## ordered Cd$_{0.25}$Hg$_{0.75}$Se (I-42m, No. 121), Cl atom occupying a Se lattice site (ClSe), on 1 of 16 sublattice sites
PET-OMat-S (machine-learned potential) results
substitution energy: -0.82 eV

## La$_2$CrO$_6$ (C2/c, No. 15), (001) face, film 16.0 angstroms in thickness
PBEsol results
ionization potential: 5.09 eV

## HfZr2TiS8 (P2), sheet, 1 layer
PET-MAD-S 1.6+D3(BJ) (machine-learned potential) results
cleavage energy: 0.38 J/m²

## Ba2Se3 (I41md), (110) surface, 8.6 Å film
HISS+SOC results
theoretical smallest direct gap: 2.812 eV

## HfTa$_5$Mo$_4$ (P4/mmm, No. 123), (110) face, film 4.5 angstroms in thickness
PBEsol results
work function: 4.50 eV

## zinc-blende GaSb, Sn atom occupying a Sb lattice site (SnSb), on 1 of 16 sublattice sites
PBEsol results
remark: doubtful
substitution energy: 0.42 eV

## Sn5SiGe4 (Cm)
optB88-vdW results
remark: doubtful: it includes the strain energy of another functional's geometry
energy of formation: 0.08 eV per atom

## Ga2Te5 (I4/m), Zn substituting for Te (4-fold site), 1 in 20
r2SCAN results
lattice constant a: 8.134 Å
lattice constant c: 6.900 Å
mean distance from the doped site to its 4 nearest neighbours: 2.838 Å
change in volume per atom: -0.685 %

## ordered IrIn$_{0.2}$Ga$_{0.8}$ (P4/mmm, No. 123), (110) face, film 4.2 angstroms in thickness
HSE06 results
theoretical band gap: 0.00 eV

## Sn4AsTe7 (P-3m1), Br substituting for Te (site 4 of 4), 1 in 21
r2SCAN results
density of states within about 0.4 eV of the Fermi level: 0.386 states/eV per atom

## Ti$_3$VC$_2$P$_2$ (P3m1, No. 156)
BEEF-vdW results
density of states within about 0.4 eV of the Fermi level: 0.474 states/eV per atom

## KHBr$_2$ (P6$_3$/mmc, No. 194), (11-20) face, film 10.2 angstroms in thickness
r2SCAN results
electron affinity: 1.58 eV

## TiRuCoGe (F-43m)
HISS results
net moment: 0.25 μB per atom

## ZnVO3 (Cmcm), (010) surface, 15.2 Å film
HSE06 results
electron affinity: 3.84 eV

## K$_2$TaRuO$_6$ (Fm-3m, No. 225), Nb atom occupying a Ta lattice site (NbTa), on 1 of 4 sublattice sites
PBEsol+DMFT results
remark: not the ground state
largest lasting moment of a d shell in the paramagnet: 2.227 μB
largest instantaneous moment of a d shell: 2.577 μB

## Fe$_3$Pd$_2$Pt$_2$Ni$_2$ (Cm, No. 8)
r2SCAN results
mean distance from Pt to its 12 nearest neighbours: 2.666 Å
mean distance from Pd to its 12 nearest neighbours: 2.666 Å